At the r²SCAN level, a sheet of Al2TeSe shows a ΔE<sub>mix</sub> vs. isostructural 2D AlTe and 2D AlSe of 14.62 meV atom⁻¹.

At the WC level, a sheet of Al6TeSe5 (remark: doubtful: it includes the strain energy of another functional's geometry) shows a ΔE<sub>mix</sub> vs. isostructural 2D AlTe and 2D AlSe of 5.429 meV atom⁻¹.

According to PBEsol, a two-dimensional (2D) nanosheet of Al<sub>6</sub>Te<sub>5</sub>Se has a ΔE<sub>mix</sub> vs. isostructural 2D AlTe and 2D AlSe of 3.341 meV atom⁻¹.